We ran r2SCAN+rVV10//rev-vdW-DF2 on the reaction SiBrCl3* → SiCl3* + Br* on Si-terminated Mo3Si(110) (remark: the same calculation in rev-vdW-DF2 missed its lab check; DFT didn't follow the whole path) and found that its transition-state energy referenced to the vapour-phase reactant is -0.27 eV.

When a freestanding (111)-oriented Hf$_{0.5}$Zr$_{0.5}$O$_2$ thin film 5 cation layers thick, cut from the ferroelectric orthorhombic Pca2_1 phase (polarization along c, alternating Hf and Zr planes, 4 O per 45 Å² cell on each surface replaced by 2 F each) is calculated with one-shot HSE06 on r2SCAN+rVV10 orbitals and geometries (remark: this method missed its lab check; the k-mesh can miss a band edge), the IP (bulk VBM, P⁺ surface) is 9.41 eV and the ionisation energy from the bulk band edge (polarisation's negative face) is 10.10 eV.